Simulation summary

Formula	Space group	Theory	Remark	Result
HfZrTi2V2Ru2	P-4m2	rVV10	not the ground state	density of electronic states g(E) within roughly 0.2 eV on either side of the Fermi level 1.234 states/eV per atom; spin polarization near EF -30.48 %; largest atomic spin magnetic moment 1.496 μB
RhMgIn3	Pm-3m	r2SCAN	-	density of electronic states g(E) within roughly 0.2 eV on either side of the Fermi level 0.440 states/eV per atom
PtCo3Al4	P4/mmm	LDA	-	density of electronic states g(E) within roughly 0.2 eV on either side of the Fermi level 0.345 states/eV per atom
Ta2WGe2	P4/mbm	HSE06	-	density of electronic states g(E) within roughly 0.2 eV on either side of the Fermi level 0.398 states/eV per atom; G_Hill 113.3 GPa; Hill Young's modulus EH 290.7 GPa; elastic stiffness c11 373.4 GPa; elastic stiffness c12 162.2 GPa; elastic stiffness c13 163.0 GPa